Calculated properties

Calculations on C20H24Mo2N2O8 (P-1) with r²SCAN+rVV10 yield a field gradient Vzz (N) of -8.56 ×10²¹ V/m², a field gradient's asymmetry (N) of 0.27, a quadrupole coupling size (N) of 4.23 MHz, a highest NQR line (N) of 3.46 MHz, a field gradient Vzz (Mo) of 6.27 ×10²¹ V/m² and a field gradient's asymmetry (Mo) of 0.33.